First-principles data

Calculations on Cr→Al substitution (Cr in place of Al) at the Σ3 (111)[1-10] symmetric tilt GB in CsCl-structure RuAl (solute coverage of one atom per 0.62 nm²) with DFT (r2SCAN) (remark: not checked against measurements) yield an E_seg at the most stable segregation site, relative to a substitutional site in bulk RuAl (negative if bound) of 0.05 eV.